{"formula": "InGaAlAs3", "sg": "P3m1", "xc": "PBEsol+D3(BJ)", "calculated minimum direct band gap [eV]": 0.149}